Simulation summary

cubic Sc2O3 (space group Ia-3), Ce on Sc's site, on the 8a site with 6 O neighbours at a mean 2.12 Å
functional: r2SCAN
r_min(Ce–O), charge state q = 0: 2.31 angstrom
off-center distance of the Ce dopant, charge state 0: 0.00 angstrom

α-quartz GeO2 (space group P3121), Ce on Ge's site
functional: r2SCAN
r_min(Ce–O), charge state q = +2: 1.99 angstrom
off-center distance of the Ce dopant, charge state +2: 1.42 angstrom
r_min(Ce–O), charge state q = +1: 2.01 angstrom
off-center distance of the Ce dopant, charge state +1: 1.07 angstrom
r_min(Ce–O), charge state q = 0: 2.10 angstrom
off-center distance of the Ce dopant, charge state 0: 0.32 angstrom

HfZrO4 (space group P-1), Ce on Hf's site, an ordered alloy
functional: DD-RSH-CAM
r_min(Ce–O), charge state q = 0: 2.14 angstrom
off-center distance of the Ce dopant, charge state 0: 0.06 angstrom
r_min(Ce–O), charge state q = -1: 2.22 angstrom
off-center distance of the Ce dopant, charge state -1: 0.10 angstrom